Crystal  Symmetry  System  Method  Remark  Result
dizirconium silicide  I4/mcm  -  WC  -  DOS near E_F (about ±0.4 eV) 0.615 states/eV per atom
B2 CaPd  -  neutral calcium-site vacancy (V(Ca)), 32-atom host supercell  r2SCAN+SOC  -  DOS near E_F (about ±0.4 eV) 0.379 states/eV per atom
SrNi₁₂B₆  R-3m  substitutional gold impurity at the nickel site (Au(Ni)) (3-fold site), 8.33% Au doping  r2SCAN+SOC  -  DOS near E_F (about ±0.4 eV) 0.469 states/eV per atom
Ti₂Rh₂ZnCu  C2/m  -  rMS-RPBEl  -  DOS near E_F (about ±0.4 eV) 0.631 states/eV per atom
Ba₃Hf₂InO₉  P-3m1  substitutional calcium impurity at the barium site (Ca(Ba)) (site 1 of 2), 1 of 6 replaced  r²SCAN  -  DOS near E_F (about ±0.4 eV) 0.769 states/eV per atom
Ru4Pt3  I4/mmm  -  HSE06  -  DOS near E_F (about ±0.4 eV) 0.682 states/eV per atom
SrIrZn₂  R3m  substitutional lanthanum impurity at the strontium site (La(Sr)), 1 of 8 replaced  BEEF-vdW  doubtful  DOS near E_F (about ±0.4 eV) 0.470 states/eV per atom
Cu₂SnTe₃  Cm  substitutional lead impurity at the tin site (Pb(Sn)), 1 of 5 replaced  PBEsol  -  DOS near E_F (about ±0.4 eV) 0.289 states/eV per atom
Cr₄AgZnSe₈  I-4m2  -  HSE06  -  DOS near E_F (about ±0.4 eV) 0.236 states/eV per atom; spin polarisation in the vicinity of the Fermi level 38.89 %; maximum local spin moment 3.140 μB
FeNbF6  Fm-3m  Ta substituting for Nb, 1 in 4  LDA  -  DOS near E_F (about ±0.4 eV) 0.565 states/eV per atom; spin polarisation in the vicinity of the Fermi level -92.04 %; total magnetic moment per cell 12 μB; maximum local spin moment 3.570 μB
Ti₆CN₂O₃  P-1  -  LDA  -  DOS near E_F (about ±0.4 eV) 0.413 states/eV per atom
Nb₂W₃Mo₂  R-3m  neutral tungsten-site vacancy (V(W)) (next to 1 Mo, 3 Nb and 4 W), 28-atom host supercell  r2SCAN-L  -  DOS near E_F (about ±0.4 eV) 0.620 states/eV per atom
Ba₂Pd₆SiP  R-3m  neutral silicon-on-palladium antisite defect (Si(Pd)), 30-atom host supercell  PBEsol  -  DOS near E_F (about ±0.4 eV) 0.382 states/eV per atom
YPdSn  P-62m  -  mBEEF  -  DOS near E_F (about ±0.4 eV) 0.389 states/eV per atom
Sc₇TiMo₂Al₆  C2  -  PBEsol  doubtful: the average over energy may be far from the value at the Fermi level itself, and can even change the other way  DOS near E_F (about ±0.4 eV) 0.527 states/eV per atom
LaC₈  P6/mmm  -  HSE06  -  DOS near E_F (about ±0.4 eV) 0.148 states/eV per atom